DFT results

hydroxylated m-HfO2(-111) (2.3 terminal OH/nm², 2.3 bridging OH/nm²), reaction [C6H5N]H* + Hf(NMe2)4 → [C6H5N]Hf(NMe2)3* + HNMe2 (Hf(NMe2)4 = tetrakis(dimethylamido)hafnium) at a full inhibitor layer of aniline (bound by aniline + OH* → C6H6N* + H2O; 4.6 per nm²), less one molecule per cell,, 1.31 nm² cell, gas at 10 Pa
functional: transition-state theory on r2SCAN+rVV10
remark: not checked against measurements; from a constrained structure, not a true saddle; the final products' energy is unknown; with estimated vibrations
base-10 logarithm of the per-site net rate in s⁻¹ at 150 °C, assuming no competing reactions: -47.1
base-10 logarithm of the per-site net rate in s⁻¹ at 250 °C, assuming no competing reactions: -39.8
base-10 logarithm of the per-site net rate in s⁻¹ at 350 °C, assuming no competing reactions: -34.8

clean Cu(110) surface, reaction C5H14NSi* → CH2* + C4H12NSi* at a full inhibitor layer of (dimethylamino)trimethylsilane (bound by SiMe3(NMe2) → SiC5H14N* + ½ H2; 1.9 per nm²), 1.08 nm² cell
functional: transition-state theory on rev-vdW-DF2//r2SCAN+rVV10
remark: r2SCAN+rVV10 missed its lab check on layers' densities and losses; faster ways of decomposing weren't searched; the product can fall back, so it assumes a further step that takes 1 s; the products may lie far above their lowest places; the saddle may be that of another motion; with estimated vibrations
base-10 logarithm of the per-site net rate in s⁻¹ at 150 °C, assuming no competing reactions: -13.0
base-10 logarithm of the per-site net rate in s⁻¹ at 250 °C, assuming no competing reactions: -10.5
base-10 logarithm of the per-site net rate in s⁻¹ at 350 °C, assuming no competing reactions: -8.8
base-10 logarithm of the per-site net rate in s⁻¹ at 450 °C, assuming no competing reactions: -7.6

Ru(0001)-(1×1)-H with H in fcc sites, reaction Hf(NMe2)4 → HfC8H24N4(H)* (in which its N bonds to the surface's H, with what it took from the surface in brackets; Hf(NMe2)4 = tetrakis(dimethylamido)hafnium), 1.01 nm² cell, gas at 10 Pa
functional: transition-state theory on optB88-vdW//r2SCAN+rVV10
remark: r2SCAN+rVV10 missed its lab check on sticking probabilities; another reaction may be faster; the product can fall back, so it assumes a further step that takes 1 s
base-10 logarithm of the per-site net rate in s⁻¹ at 150 °C, assuming no competing reactions: -1.0
base-10 logarithm of the per-site net rate in s⁻¹ at 250 °C, assuming no competing reactions: -4.0
base-10 logarithm of the per-site net rate in s⁻¹ at 350 °C, assuming no competing reactions: -6.1
base-10 logarithm of the per-site net rate in s⁻¹ at 450 °C, assuming no competing reactions: -7.5

clean W(110) surface, reaction HfCp(NMe2)3 → C11H22HfN3* + H* (by C-H scission; HfCp(NMe2)3 = (cyclopentadienyl)tris(dimethylamido)hafnium) at a full inhibitor layer of butyltrihydroxysilane (bound by Si(nBu)(OH)3 → SiC4H11O3* + ½ H2; 5.4 per nm²), 1.48 nm² cell, gas at 10 Pa
functional: transition-state theory on rev-vdW-DF2//r2SCAN+rVV10
remark: not checked against measurements; a surface atom is drawn up, over an unknown barrier; from a constrained structure, not a true saddle; its electronic state is in doubt; the final products' energy is unknown; with estimated vibrations
base-10 logarithm of the per-site net rate in s⁻¹ at 150 °C, assuming no competing reactions: -120.1
base-10 logarithm of the per-site net rate in s⁻¹ at 250 °C, assuming no competing reactions: -98.5
base-10 logarithm of the per-site net rate in s⁻¹ at 350 °C, assuming no competing reactions: -83.8

β-Si3N4(0001) slab with coverages of 6.0 nm⁻² for Si-H and 6.0 nm⁻² for NH, reaction Si-H* + Ru(dmbd)(CO)3 → Si-Ru(CO)3(dmbd·H)* (Ru(dmbd)(CO)3 = tricarbonyl(2,3-dimethylbutadiene)ruthenium), 1.50 nm² cell, gas at 10 Pa
functional: transition-state theory on r2SCAN+rVV10
remark: this method missed its lab check on sticking probabilities; the product can fall back, so it assumes a further step that takes 1 s; with estimated vibrations
base-10 logarithm of the per-site net rate in s⁻¹ at 150 °C, assuming no competing reactions: -21.7
base-10 logarithm of the per-site net rate in s⁻¹ at 250 °C, assuming no competing reactions: -20.2
base-10 logarithm of the per-site net rate in s⁻¹ at 350 °C, assuming no competing reactions: -19.2
base-10 logarithm of the per-site net rate in s⁻¹ at 450 °C, assuming no competing reactions: -18.4

methylated a-SiO2 (SiOCH model) with 2.8 Si-CH3 and 1.4 OH per nm², reaction O-H* + Ru(tmm)(CO)3 → O-Ru(CO)3(tmm·H)* (Ru(tmm)(CO)3 = tricarbonyl(trimethylenemethane)ruthenium) at a full inhibitor layer of 1,3-diisopropylimidazol-2-ylidene (bound by IiPr + H* → C9H17N2*; 0.7 per nm²), 1.45 nm² cell, gas at 10 Pa
functional: transition-state theory on ωB97M-V//r2SCAN+rVV10
remark: not checked against measurements; one patch of a glass that a learned potential made; the product can fall back, so it assumes a further step that takes 1 s; the slab may have a lower form; with estimated vibrations
base-10 logarithm of the per-site net rate in s⁻¹ at 150 °C, assuming no competing reactions: -28.1
base-10 logarithm of the per-site net rate in s⁻¹ at 250 °C, assuming no competing reactions: -23.8
base-10 logarithm of the per-site net rate in s⁻¹ at 350 °C, assuming no competing reactions: -22.1

bare TiN(100), reaction Mo(CO)6 → Mo(CO)5* + CO* at a full inhibitor layer of butyltrihydroxysilane (bound by Si(nBu)(OH)3 → SiC4H11O3* + ½ H2; 5.6 per nm²), 1.78 nm² cell, gas at 10 Pa
functional: transition-state theory on optB88-vdW//r2SCAN+rVV10
remark: not checked against measurements; a structure isn't fully relaxed; a surface atom is drawn up, over an unknown barrier; from a constrained structure, not a true saddle; its electronic state is in doubt; the final products' energy is unknown; with estimated vibrations
base-10 logarithm of the per-site net rate in s⁻¹ at 150 °C, assuming no competing reactions: -114.9
base-10 logarithm of the per-site net rate in s⁻¹ at 250 °C, assuming no competing reactions: -93.3
base-10 logarithm of the per-site net rate in s⁻¹ at 350 °C, assuming no competing reactions: -78.6

Si(100)-(2×1) with Cl-Si-Si-Cl surface dimers (one Cl per dimer atom), reaction Ru(tmm)(CO)3 → Ru(tmm)(CO)2* + CO (Ru(tmm)(CO)3 = tricarbonyl(trimethylenemethane)ruthenium), 1.18 nm² cell, gas at 10 Pa
functional: transition-state theory on optB88-vdW//r2SCAN+rVV10
remark: r2SCAN+rVV10 missed its lab check on sticking probabilities
base-10 logarithm of the per-site net rate in s⁻¹ at 150 °C, assuming no competing reactions: -14.7
base-10 logarithm of the per-site net rate in s⁻¹ at 250 °C, assuming no competing reactions: -11.7
base-10 logarithm of the per-site net rate in s⁻¹ at 350 °C, assuming no competing reactions: -9.6
base-10 logarithm of the per-site net rate in s⁻¹ at 450 °C, assuming no competing reactions: -8.1